Simulation summary

Q: What does r²SCAN give for La4MgAgZn2 (space group R-3m)?
A: The ħω_p is 2.94 eV, the Fermi-surface rms average of v_F is 2.95 ×10⁵ m/s, the figure of merit ρ_0λ is 19.5 ×10⁻¹⁶ Ω m², the lowest Drude plasma frequency is 2.89 eV, the maximum plasma frequency is 2.96 eV and the ρλ product along the best axis is 18.9 ×10⁻¹⁶ Ω m².

Q: What does r²SCAN give for CaMnPd6 (space group P4/mmm, No. 123)?
A: The ħω_p is 4.13 eV, the Fermi-surface rms average of v_F is 3.77 ×10⁵ m/s, the figure of merit ρ_0λ is 13.7 ×10⁻¹⁶ Ω m², the lowest Drude plasma frequency is 3.29 eV, the maximum plasma frequency is 4.49 eV and the ρλ product along the best axis is 11.3 ×10⁻¹⁶ Ω m².